compound & space group & theory & bulk modulus B_0 [GPa] \\
\hline
MgCd3Hf4Bi4 & Amm2 & PET-OMat-S (machine-learned potential) & 61 \\